Calculated properties

Within MACE-MPA-0 (machine-learned potential), TaYSrBaO6 [I-4, #82] is found to have an average volume per atom of 15.1 Å³/atom.